Calculated properties

r2SCAN+SOC + Boltzmann transport with a constant mean free path gives ZrB12 (space group Fm-3m) (r2SCAN structure) (remark: not checked against measurements) a transverse orbital magnetoresistance Δρ/ρ (averaged over three axes, with field times mean free path at 100 T nm) of 0.26 %, a transverse orbital magnetoresistance Δρ/ρ (averaged over three axes, with field times mean free path at 1000 T nm) of 12 %, a longitudinal orbital magnetoresistance Δρ/ρ (averaged over three axes, with field times mean free path at 100 T nm) of 0.13 % and a longitudinal orbital magnetoresistance Δρ/ρ (averaged over three axes, with field times mean free path at 1000 T nm) of 5.3 %.
r2SCAN+SOC + Boltzmann transport with a constant mean free path gives Ru3LuB2 (space group P6/mmm) (r2SCAN structure) (remark: not checked against measurements) a transverse orbital magnetoresistance Δρ/ρ (averaged over three axes, with field times mean free path at 100 T nm) of 1.5 %, a transverse orbital magnetoresistance Δρ/ρ (averaged over three axes, with field times mean free path at 1000 T nm) of 37 %, a longitudinal orbital magnetoresistance Δρ/ρ (averaged over three axes, with field times mean free path at 100 T nm) of 0.73 % and a longitudinal orbital magnetoresistance Δρ/ρ (averaged over three axes, with field times mean free path at 1000 T nm) of 15 %.